When O vacancy with added H near the amorphous HfO2/amorphous InGaZn4O7 interface (0.2 Å into the a-HfO2 from interface 1) is calculated with HISS (remark: one site in one model; the defect moves or rebonds away from this site; a lower structure may be missing; the passivant doesn't stay bonded at the defect; includes a wider rearrangement of the stack; not checked against measurements), the E_bind of H (isolated-atom reference, positive = stable against loss of the atom), E_F at the amorphous InGaZn4O7 VBM is 5.66 eV, the E_bind of H (isolated-atom reference, positive = stable against loss of the atom), E_F at mid-gap of amorphous InGaZn4O7 is 3.96 eV and the H binding energy with E_F at the conduction band edge of a-InGaZn4O7 (free-atom reference, positive = bound) is 2.27 eV.